Calculated properties

single Ir adatom on a pseudomorphic monolayer Ir film on Cu(111)
functional: transition-state theory on r²SCAN+rVV10
remark: not checked against measurements; the adatom is partly embedded, or the surface buckles under it; the added element's arrangement is assumed; the prefactor is assumed, and may be tenfold off
site-exchange rate per path with a top-layer atom, 25 °C: 11 s⁻¹
site-exchange rate per path with a top-layer atom, 100 °C: 3100 s⁻¹
site-exchange rate per path with a top-layer atom, 250 °C: 2.2e+06 s⁻¹
site-exchange rate per path with a top-layer atom, 400 °C: 8.6e+07 s⁻¹

sphalerite-type Al0.75Sc0.25N with 4.17% Zn occupancy of the cation sites and 4.17% O occupancy of the anion sites, relaxed lattice parameters and positions (zero stress), one Al34Sc12Zn2N46O2 SQS, no configurational averaging
functional: DFT (PBEsol)
remark: the same calculation in HSE06 missed its lab check
computed band-gap energy (counting any defect levels): 2.68 eV

amorphous Si3N4 surface with 4.3 NH2 nm⁻² and 4.3 NH nm⁻², (2,4-dimethylpentadienyl)(ethylcyclopentadienyl)ruthenium adsorbed on a full inhibitor layer of acetic acid (bound by AcOH + NH2* → C2H3O2* + NH3; 4.3 per nm²), less one molecule per cell,, 1.16 nm² supercell, gas pressure 10 Pa
functional: transition-state theory on rev-vdW-DF2//r²SCAN+rVV10
remark: not checked against measurements; one patch of a glass that a learned potential made; the slab has a lower form; with estimated vibrations
log10 of the equilibrium fractional coverage of the molecular (non-dissociated) precursor state at 250 °C, ignoring its reactions: -7.1

hydrogenated amorphous carbon (a-C:H, 36 at.% H, C96H54 cell), one CH4 molecule, most favorable site in one cell, center to nearest glass atom 2.79 Å before insertion, shortest contact after insertion 2.20 Å for H–H
functional: rev-vdW-DF2 on r²SCAN+rVV10 geometries
remark: not checked against measurements; the glass is a bond-switching model
gas insertion energy E_ins (w.r.t. the free gas, negative for binding): -0.37 eV

zircon-type hafnium silicate, S at the O position, chemical potentials referenced to the elemental phases
functional: rev-vdW-DF2 with HSE06 band edges
remark: not checked against measurements
formation energy with the Fermi level at midgap: 5.72 eV
defect charge state q (EF at midgap): 0.00 e

interstitial H near the Si0.75Ge0.25/Si(001) interface, with the Si0.75Ge0.25 pseudomorphic, 8.3 Å deep in Si0.75Ge0.25 from interface 1, bonded to 2 Si in the +1 charge state and to 1 Si in the -1 state
functional: HSE06 hybrid DFT
remark: one site in one model
net magnetic moment (spin only) in charge state -1: 0.00 μB
d(H–Si), shortest bond of the H atom, q = -1: 1.677 Å
IAO charge of the H atom, charge state -1: -0.23 e

4H-silicon carbide, Mn at the C position, manganese shifted off the quasicubic carbon position in the 4H phase, akin to an interstitial with an adjacent vacancy, net charge +2, 3 unpaired electrons
functional: DFT (PBEsol)
remark: from a small supercell, whose images affect the defect strongly
on-site IFC of Mn (softest axis): 14.0 eV/Å²
middle eigenvalue of the on-site force-constant matrix of Mn: 24.2 eV/Å²
on-site IFC of Mn (stiffest axis): 24.5 eV/Å²

Al(N(CH3)2)2Cl(ads) on aluminum/nickel-terminated NiAl(110)
functional: rev-vdW-DF2
remark: this method missed its lab check
E_ads (negative if bound): -2.66 eV
formation energy relative to Al(s), CH4(g), NH3(g), HCl(g) and H2(g): -0.48 eV

the gas-phase reaction Al(MeCp)(CH3)2 → AlH(CH3)2 + cyclo[C(CH2)CHCHCHCH]
functional: ωB97M-V//PBE0-D3(BJ)
remark: this method missed its lab check
molar enthalpy of reaction at 298 K: 200.7 kJ/mol

the aqueous cleavage of the Si-O bond of SiF3-OSiH3 (a cluster model of SiO2) by HF with HCl, 3 further explicit waters, etchant at 1 mol/L, its parts already together, associative path
functional: r²SCAN-D4/SMD//B3LYP-D4
remark: this method missed its lab check
ΔGPC relative to isolated reactants (T = 25 °C): 25.4 kJ/mol

Ta(110) (clean surface), ordered monolayer of the phosphonic acid C12H27O3P (R-PO(OH)2 → RPO3H* + ½ H2, R = dodecyl), areal density 5.21 nm⁻², 2-molecule supercell
functional: rev-vdW-DF2
remark: not checked against measurements
monolayer formation energy per molecule from the uncoated substrate and the vapor (negative values favorable): -3.80 eV
energy change per unit area on reaction of the gas with the uncoated surface (negative if energy is released): -19.8 eV/nm²
work function of the bare surface: 5.07 eV

a single Ru adatom on graphene under 3% of biaxial tension
functional: r²SCAN+rVV10
d_min(adatom–C) at the lowest-energy adsorption site: 2.24 Å
vertical distance above the outermost atom of the clean surface, at the minimum-energy site: 1.67 Å
QTAIM (Bader) charge at the minimum-energy site: 0.50 e
adatom local spin magnetic moment, magnitude, by Hirshfeld analysis at the energetically most favourable site: 1.72 μB

a-HfO2 on monolayer WSe2, Hf atom (bonded to 1 F at 1.91 Å and 7 O at 2.06 to 2.66 Å; bonded to the added F; 2.7 Å into the amorphous HfO2 from the interface) at an O dangling bond (backed by one Hf) with F in place of the O (charge 0; 1.3 Å into the amorphous HfO2 from the interface) in a stack
functional: PBEsol ΔSCF on HSE06+D3(BJ) geometries
remark: atoms' shifts narrowly missed their lab check; one small model of the interface; the frozen core made Hf's shifts 21% too large in test molecules
Hf 4f BE shift vs. the same atom without the defect: 0.31 eV
initial-state term of ΔEB(Hf 4f) relative to the same atom in the defect-free model: 0.27 eV
ΔEB^final(Hf 4f), screening term only, vs. the same atom without the defect: 0.04 eV

amorphous In-Ga-Zn-O (In:Ga:Zn = 2:1:2), O atom (bonded to 1 In, 1 Ga and 2 Zn; 2.96 Å from the defect) at an O vacancy (charge 0; the missing O was bonded to 1 In and 3 Zn; nearest metals Zn at 1.5 Å, Zn at 1.6 Å, In at 2.0 Å, Zn at 3.1 Å and Ga at 3.6 Å)
functional: r2SCAN meta-GGA
remark: not checked against measurements; a learned potential made the glass; with the core hole its sign may differ
O 1s binding energy shift in the initial-state approximation, relative to the O mean in the pristine film: 0.38 eV
initial-state O 1s core-level shift (CLS) from the same atom's binding energy in the pristine structure: 0.12 eV

dmap adsorbed on Si-terminated NiSi2(111), dmap: 1-dimethylamino-2-propoxide
functional: optB88-vdW//rev-vdW-DF2
remark: the same calculation in rev-vdW-DF2 missed its lab check
ΔEf [CH4(g)/H2O(g)/NH3(g)/H2(g) reference]: 2.47 eV

ionizing collision of an electron with a free VOF molecule producing VO + F⁺ + 2e
functional: ωB97M-V//ωB97X-D3(BJ)
remark: not checked against measurements
thermodynamic threshold energy at 0 K: 23.21 eV

aluminum nitride, B in an interstitial position
functional: HSE06 hybrid DFT
remark: a lower state may be missing; this method missed its lab check
highest stable charge state: 3 e
lowest value of q among the stable charge states: -3 e

InGaZnO4 quenched into the amorphous state at 270 K ps⁻¹, Ga atom (bonded to 4 O; 3.67 Å from the defect) at an O vacancy holding two H (charge +2; as one H on metal and a hydroxyl; the missing O was bonded to 2 In and 2 Zn; nearest metals Zn at 1.7 Å, Zn at 1.9 Å, In at 2.9 Å, In at 3.4 Å and Ga at 3.5 Å)
functional: HSE06 on r²SCAN geometries
remark: such values missed their lab check; a learned potential made the glass; includes a lasting rearrangement of the glass
⁷¹Ga quadrupole coupling constant (C_Q): -19.4 MHz

AlF adsorbed at the Al-terminated γ-TiAl(110) surface
functional: rev-vdW-DF2
ZPE change on adsorption: 0.04 eV
net QTAIM charge on the adsorbate: -0.29 e
adsorption-induced work function change at a coverage of one adsorbate per 1.37 nm²: 0.34 eV
highest harmonic wavenumber of the adsorbate: 794 cm⁻¹

the aqueous cleavage of the Si-N bond of Si(NH2)3-NHSiH3 (a cluster model of silicon nitride) by NH3, 3 further explicit waters, etchant at 1 mol/L, associative path
functional: ωB97M-V/SMD//B3LYP-D4
remark: this method missed its lab check; the change with temperature is unreliable; ωB97M-V's Si-N barriers are far below those from measured etch rates
Gibbs free energy barrier at 80 °C (largest rise from the reactants or any preceding minimum): 122.6 kJ/mol
log10(k_Eyring/s⁻¹) per bond at 80 °C with 1 mol/L etchant: -5.3

AlN in the flat-layer P6_3/mmc-type hexagonal structure (planarity imposed), 4.17% of cation sites occupied by Y, relaxed lattice parameters and positions (zero stress), one Al46Y2N48 SQS, no configurational averaging
functional: DFT (PBEsol)
remark: not checked against measurements
relative energy with respect to the wurtzite phase: 183.9 meV per formula unit

elementary step CH3C(CH2)NH* → CH3C(CH2)N* + H* at the Ni/Si-terminated (111) surface of NiSi
functional: r²SCAN+rVV10//rev-vdW-DF2
remark: the same calculation in rev-vdW-DF2 missed its lab check
activation energy (Ea) relative to the adsorbed reactant state: 1.52 eV

HfO2 (Pca21), interstitial B
functional: HSE06 hybrid DFT
remark: a lower state may be missing; the host's gap may be too narrow; this method missed its lab check
trap level Et − Ev (+3/+1): 4.22 eV
trap depth Ec − Et (+3/+1): 1.85 eV
trap level Et − Ev (+1/-1): 4.32 eV
trap depth Ec − Et (+1/-1): 1.75 eV

amorphous In-Ga-Zn-O (In:Ga:Zn = 1:3:6), O atom (bonded to 1 In, 1 Ga and 1 Zn at 1.87 to 2.12 Å), no defects, quench #1
functional: r2SCAN meta-GGA
remark: such values missed their lab check; a learned potential made the glass
C_Q(¹⁷O): 4.53 MHz
EFG asymmetry parameter η: 0.78

the reactant complex of the gas-phase ligand exchange SiH2I2 + Al(C2H5)3 → SiHI2CH2CH3 + AlH(C2H5)2, singlet
functional: PBE0-D3(BJ)//ωB97X-D3(BJ)
remark: not checked against measurements
H(298 K) − ΣH(free reactants, 298 K): -32.4 kJ/mol

zirconium nitride (#225), free-standing (111) nanofilm (thickness 0.66 nm), thickness 5 atomic layers, two Zr-terminated surfaces, T = 300 K, I ∥ [1-21]
functional: PBEsol on rescaled r²SCAN geometries
remark: not checked against measurements
ballistic conductance normalised to width: 5.81 G₀/nm
ballistic conductance per unit area: 0.686 ×10¹⁵ S/m²
Sharvin conductance per unit area relative to the bulk value: 0.596
(σ/τ)/(σ/τ)_bulk at equal constant τ: 0.188
relative contribution of the majority spin channel to the total ballistic conductance: 34 %

Cl atom transfer from adsorbed AlClF2 to the Al-terminated RuAl(100) surface, leaving AlF2*
functional: harmonic transition-state theory on r²SCAN+rVV10//rev-vdW-DF2
remark: the same calculation in rev-vdW-DF2 missed its lab check on barriers
log10 of the forward rate coefficient in s⁻¹ at 200 °C: -0.3
log10 of the forward rate coefficient in s⁻¹ at 300 °C: 2.0
log10 of the forward rate coefficient in s⁻¹ at 400 °C: 3.7
log10 of the backward rate constant in site⁻¹ s⁻¹ at 300 °C and unit coverages: 9.6
log₁₀ of the surface reaction probability per collision from the gas phase at 300 °C: 0.0

calcium fluoride (#225), O at the F position, charge -1, atom: Ca with 1 O at 2.22 Å and 7 F at 2.38 to 2.49 Å, 2.2 Å from the defect
functional: r²SCAN ΔSCF
remark: such values missed their lab check, which had only other elements
change in calcium 2p binding energy from its perfect-crystal value: -1.53 eV
Ca 2p initial-state CLS vs. defect-free bulk: -1.15 eV
screening contribution to the Ca 2p binding-energy shift with respect to the pristine crystal: -0.38 eV

amorphous In-Ga-Zn oxide (In:Ga:Zn = 4:1:1), O atom (bonded to 2 In and 1 Zn; 3.97 Å from the defect) at interstitial H (charge -1; as a hydroxyl; nearest metals In at 2.5 Å, Zn at 2.6 Å, In at 2.7 Å, In at 2.7 Å and In at 3.0 Å)
functional: HSE06 on r²SCAN geometries
remark: such values missed their lab check; a learned potential made the glass; it may ionize in a larger cell; metals trap two of the electrons, and in HSE06 such forms are almost never as stable as charge +1
C_Q(¹⁷O): 5.20 MHz

isolated neutral Cd–I atom pair, state: lowest found, energy reference: free atoms
functional: scalar-relativistic MP2
remark: not checked against measurements; less sure, as one determinant describes the pair poorly
pair potential V(r) at r = 0.9 Å: 462.7 eV

gaseous WCp(CO)(NO), name: carbonyl(cyclopentadienyl)(nitrosyl)tungsten
functional: ωB97X-D3(BJ)
remark: a ground state's spin is unsure
zero-point vibrational energy (ZPVE): 2.771 eV

amorphous In-Ga-Zn-O (In:Ga:Zn = 5:1:3), In atom (bonded to 6 O at 2.05 to 2.56 Å), no defects, quench #2
functional: HSE06 on r²SCAN geometries
remark: such values missed their lab check, which had only other elements; a learned potential made the glass
¹¹⁵In NQCC (C_Q): -207 MHz